We ran HSE06 on the N_i^{×} defect in SnZn8Au6 [R-3, No. 148] (30-site supercell, all Δμ = 0 relative to the elemental phases) (remark: doubtful: it includes the strain energy of another functional's geometry) and found that its defect formation energy is 2.1 eV.

We ran r2SCAN on the (110) surface of B2 VRu [Pm-3m] (12.6 Å film) and found that its surface energy is 2.5 J/m².